Simulation summary

gold dioxide (AuO₂) (Fmmm), (001)-plane biaxial strain: -1.5%; rev-vdW-DF2; density of electronic states g(E) within roughly 0.2 eV on either side of the Fermi level: 0.798 states/eV per atom; mean Fermi speed: 2.369 10⁵ m/s; E_strain: 4.259 meV/atom; average in-plane normal stress (+ tensile, − compressive): -2.572 GPa
MnCoNiAl (P4mm), +0.75% shear strain between [110] and [001]; RPBE; density of electronic states g(E) within roughly 0.2 eV on either side of the Fermi level: 0.458 states/eV per atom; spin polarization near the Fermi level: 28.34 %; maximum local spin moment: 3.094 Bohr magnetons
hcp cobalt (P6₃/mmc), pressure: 6 GPa; WC; density of electronic states g(E) within roughly 0.2 eV on either side of the Fermi level: 0.847 states/eV per atom; mean Fermi speed: 3.444 10⁵ m/s; spin polarization near the Fermi level: -58.12 %; maximum local spin moment: 1.609 Bohr magnetons; vs measured: Co (P63/mmc) at ambient pressure: ordered moment = 1.72 μB (for Co, 0 K, neutron diffraction)
Si₅C₄Ge (I4̄m2), +1.5% strain along [001], no Poisson relaxation; SCAN; density of electronic states g(E) within roughly 0.2 eV on either side of the Fermi level: 0.143 states/eV per atom